Within MACE-MPA-0+D3(BJ) (machine-learned potential), ordered ZnGe₀.₅Si₀.₅As₂ (I-4) is found to have a formation energy of -0.14 eV/atom.
Zr₃RhGa₅ (P-62m) was studied in GGA-PBEsol, where its formation energy equals -0.73 eV/atom.
CoAuSn₄ (P4/mmm) was studied in r²SCAN+rVV10, where its formation energy equals -0.01 eV/atom.
La₂PdPtGa₄Al₈ (I4/mmm) was studied in r²SCAN, where its formation energy equals -0.73 eV/atom.
Within HSE, Ga4AlBN4Sb2 (Cm) (remark: doubtful: it includes the strain energy of another functional's geometry) is found to have a formation energy of -0.05 eV/atom.
Co₃Si (I4/mcm) was studied in HSE (remark: doubtful: it includes the strain energy of another functional's geometry), where its formation energy equals -0.18 eV/atom.
HgZn₅Se₂Te₄ (P3) was studied in WC (remark: doubtful: it includes the strain energy of another functional's geometry), where its formation energy equals -0.33 eV/atom.
Within GGA-PBEsol, TiZr₂Ga₂ (P4/mbm) is found to have a formation energy of -0.55 eV/atom.
Hg₂ZnSeTe₂ (Cm) was studied in r²SCAN, where its formation energy equals -0.34 eV/atom.
In experiments on Ca3Al2O6 (Pa-3), the formation enthalpy is -3559 kJ/mol (298 K). Within SevenNet-0+D3(BJ) (machine-learned potential), tricalcium aluminate (I4/mmm) is found to have a formation energy of -3.13 eV/atom.
Within GGA-PBEsol, ordered Ba₀.₅Sr₀.₅Au₂ (P6/mmm) is found to have a formation energy of -0.68 eV/atom.
Within r²SCAN+rVV10, FeRhCo2 (I-4m2) (remark: doubtful: it includes the strain energy of another functional's geometry) is found to have a formation energy of -0.03 eV/atom.
Within SevenNet-0 (machine-learned potential), ordered Pb₃SnTe₀.₅S₁.₅Se₂ (Cm) is found to have a formation energy of -0.50 eV/atom.
TiSnSb (Fddd) was studied in PET-OMAD-S (machine-learned potential), where its formation energy equals -0.41 eV/atom.
Within PET-MAD-S 1.6 (machine-learned potential), BaGa₂Se₄ (Cccm) is found to have a formation energy of -1.29 eV/atom.
Within r²SCAN+rVV10, CaNi₂Ga (P6₃/mmc) is found to have a formation energy of -0.36 eV/atom.
Within GGA-PBEsol, ordered Hg₀.₂Zn₀.₈S₀.₆Te₀.₄ (Cm) is found to have a formation energy of -0.52 eV/atom.
SnNbVS₆ (P3m1) was studied in rVV10, where its formation energy equals -0.82 eV/atom.
Au₂GeSb (R-3m) was studied in GGA-PBEsol, where its formation energy equals 0.00 eV/atom.
Within mBEEF, HgZn₂S₃ (R3m) (remark: doubtful: it includes the strain energy of another functional's geometry) is found to have a formation energy of -0.61 eV/atom.
Within GGA-PBEsol, Ti₆Co₇Al₁₆ (Fm-3m) is found to have a formation energy of -0.52 eV/atom.
A sheet of Sn5GeS6 was studied in MACE-MPA-0 (machine-learned potential), where its formation energy equals -0.38 eV/atom.
Rh₅Cu (C2/m) was studied in vdW-DF3-opt2 (remark: doubtful: it includes the strain energy of another functional's geometry), where its formation energy equals 0.06 eV/atom.
TaNi₂Al₅ (I4/mmm) was studied in PET-OMat-S (machine-learned potential), where its formation energy equals -0.46 eV/atom.
ordered Hg₀.₄Zn₀.₆Se₀.₁S₀.₁Te₀.₈ (Cm) was studied in PET-MAD-S 1.6 (machine-learned potential), where its formation energy equals -0.45 eV/atom.
HfCr₃Zn₂N₂ (Cm) was studied in r²SCAN, where its formation energy equals -0.44 eV/atom.
A two-dimensional crystal of As₂SSe₂ (R-3m) (thickness 1 layer) was studied in rev-vdW-DF2, where its formation energy equals -0.12 eV/atom.
Pt3GeBi5 (P31m) was studied in GGA-PBEsol, where its formation energy equals -0.23 eV/atom.
RbScHgBr6 (P312) was studied in r²SCAN+D3(BJ), where its formation energy equals -1.67 eV/atom.
TiWCo₅RuAl₄ (Pmmm) was studied in BEEF-vdW (remark: doubtful: it includes the strain energy of another functional's geometry), where its formation energy equals -0.43 eV/atom.
PbGe₃Sn₈S₈Te₂Se₂ (Cm) was studied in PET-MAD-S 1.6 (machine-learned potential), where its formation energy equals -0.35 eV/atom.
Within GGA-PBEsol, SnSbO₂Cl (Cmcm) is found to have a formation energy of -1.33 eV/atom.